DFT results

1. zinc nickel ruthenium oxide (ZnNiRuO4) [Imma]: r2SCAN+U magnetic moment 0.00 μB per atom
2. AlScMgSiN4 [Pc]: r²SCAN magnetic moment 0.00 μB per atom
3. double perovskite OsScCa2O6: r²SCAN magnetic moment 0.00 μB per atom
4. Bi4TeS5 [P21/m]: r2SCAN+rVV10 magnetic moment 0.00 μB per atom
5. SrSb2Te4 [C2/m]: r²SCAN magnetic moment 0.00 μB per atom
6. rubidium nickel selenide (Rb2NiSe3) [P-1]: r²SCAN magnetic moment 0.00 μB per atom
7. Ir6Rh2Cu3PS16 [I-42m]: HSE magnetic moment 0.00 μB per atom
8. dithulium trisulfide [Pnma]: r2SCANh (remark: 4f moments left out) magnetic moment 0.00 μB per atom
9. LiAt [Fm-3m]: r²SCAN magnetic moment 0.00 μB per atom
10. NaCaFe2Te4 [P2/m]: r²SCAN magnetic moment 0.00 μB per atom
11. Ba3YN3 [P21/m]: r²SCAN magnetic moment 0.00 μB per atom
12. triberyllium dinitride [P-3m1]: r²SCAN magnetic moment 0.00 μB per atom